First-principles data

| Crystal | Symmetry | System | Theory | Result |
|---|---|---|---|---|
| Sr₂LaWO₆ | C2/m, monoclinic | - | DFT-r2SCAN | lattice constant a 10.13 Å; cell length b 5.945 Å; c 6.024 Å; ρ 6.560 g/cc; avg. NN distance r_NN 2.130 Å; ∠(a, c) of the conventional cell 124.1 degrees |
| B1 cadmium oxide | - | -1% biaxial strain in the (001) plane | DFT (LDA) | D(E) averaged from about 0.2 eV below to about 0.2 eV above E_F 0.192 states/eV per atom; mean Fermi velocity ⟨v_F⟩ 2.304 10⁵ m/s |
| NpSO₅ | - | isolated sheet, +3.6% biaxial strain in its plane | DFT-PBEsol | highest spin moment of any atom 0.771 μ_B; energy difference ΔE with respect to the unstrained lattice 10.54 meV/atom; avg. in-plane σ_2D (tension > 0) 1.578 N/m |
| SrHg₂Sn₂ | P2₁/m, monoclinic | - | PET-OMat-S (machine-learned potential) | average volume per atom 29.6 Å³ per atom |